First-principles data

When the (101) surface of MgPd5Ag4 in P4/mmm (6.2 Å film) is calculated with HISS, the calculated electronic band gap is 0.0 eV. When ordered Cd0.25Hg0.75S in P-43m, no. 215 is calculated with PET-MAD-S 1.6 (machine-learned potential), the formation energy is -0.4 eV per atom. When N substituting for O (N_{O}) (next to 2 Al, 1 Mg and 1 Zn) in magnesium zinc aluminum oxide (MgZnAl4O8) in R3m, no. 160 (on 1 of 16 sublattice sites) is calculated with MS0 (remark: doubtful: it includes the strain energy of another functional's geometry), the substitution energy is 5.4 eV. When the neutral Au vacancy (V_{Au}) in gold gallium telluride (AuGaTe2) in I-42d, no. 122 (32-atom cell, chemical potentials of the pure elements) is calculated with HSE06 (remark: doubtful: it includes the strain energy of another functional's geometry), the formation energy E_f is 0.4 eV. We ran PBEsol+DMFT on Ag substituting for Cu (Ag_{Cu}) in La-Ni-Cu compound LaNi4Cu in P-6m2, no. 187 (on 1 of 6 sublattice sites) and found that its largest persistent d-electron local moment in the paramagnet is 0.179 μB and its highest instantaneous on-site magnetic moment of the d electrons is 1.018 μB. We ran HSE06 on a NiSrTeO6(11-20) slab in P312, no. 149 (10.0 Å thick) (remark: doubtful: the cells may be in different spin or electronic states, so their differences needn't come from the stated change) and found that its CBM depth below vacuum is 5.3 eV. We ran PBEsol on aluminum hafnium niobium oxide (AlHfNbO6) in P42nm, no. 102 and found that its CBM effective mass is 1.15 m₀. When a (10-10)-oriented surface of Y-Ir-Ga compound Y2Ir3Ga in P63/mmc, no. 194 (14.2 Å thick) is calculated with LDA, the work function Φ is 3.1 eV.